Calculated properties

crystal, symmetry, functional, result
AgSnF7, P-1, r2SCAN+rVV10, ρ_calc 4.87 g/cm³; energy relative to the most stable decomposition products 42 meV/atom; energy of cohesion 3.39 eV/atom
"NV⁻ defect with cap-site Ge in diamond strained by (+2%, +2%, +2%)", -, r2SCAN with broken-symmetry determinants, triplet-to-singlet excitation energy 0.16 eV
BaLaAu2(110) slab, "Fm-3m, #225", DFT (PBE), specific surface energy 0.4 J m⁻²
calcium-decorated Σ5(310) boundary of silver, -, DFT (PBE), grain boundary energy -0.124 J m⁻²; work of separation 1.65 J m⁻²; GB segregation energy -1.10 eV per solute; segregation energy ΔE_seg for the least favourably bound solute atom -1.10 eV
Sc2Po3(0001) slab, "R-3m, #166", r2SCAN+rVV10, specific surface energy 0.2 J m⁻²
MgCuSb, "Pnma, #62", r2SCAN meta-GGA, ΔEf -0.2 eV/atom
"Si: the Si(001) surface with 1 F, 1 Ge and 1 H added, and 1 Si removed, structure 5c8536", -, PBEsol, energy relative to the starting structure -0.36 eV
Th2AuSi3(112) slab, "Imm2, #44", r2SCAN+rVV10, specific surface energy 1.4 J m⁻²